Calculated properties

Within DFT-PBEsol, chalcopyrite AgInSe2 (I-42d) is found to have an enthalpy of formation of -0.37 eV atom⁻¹. In the lab, AgInSe2 (I-42d) shows a formation enthalpy of -241.8 kJ/mol.

GaBaLi3Te4 (No. 215) was studied in HSE03, where its computed widest gap in the density of states around EF equals 1.929 eV and its computed E_LUMO − E_HOMO equals 1.929 eV.

SnGeSTe (No. 160) was studied in PET-OMat-S (machine-learned potential), where its GH equals 16.81 GPa, its aggregate Young's modulus Y (VRH) equals 42.46 GPa, its elastic stiffness constant C11 equals 66.67 GPa, its elastic stiffness constant C12 equals 21.52 GPa, its elastic stiffness constant C13 equals 21.72 GPa and its elastic stiffness constant C33 equals 29.02 GPa.

The (001) surface of rutile GeO2 (P42/mnm) (5.8 Å film) was studied in SevenNet-0+D3(BJ) (machine-learned potential), where its E_surf equals 1.27 J/m2.

An atomically thin sheet of PbI2 was studied in revPBE, where its average in-plane Young's modulus Y2D equals 12.74 N/m.

Within HSE06@PBE, Mo4SSe7 (P3m1) is found to have a computed widest gap in the density of states around EF of 1.053 eV and a computed E_LUMO − E_HOMO of 1.053 eV.

Within DFT-PBEsol, the CoFe2Mn2(110) surface (No. 12) (film thickness 11.1 Å) is found to have a magnetic moment of 1.76 μB per atom.

Within DFT-PBE, a neutral gallium antisite on the phosphorus site (Ga_P) in CuAu-ordered GaInP2 (No. 115) (32-site supercell) is found to have an avg. 1NN radial relaxation around the defect (+ outward, − inward) of 0.049 angstrom and a maximum host-atom displacement of 0.212 angstrom.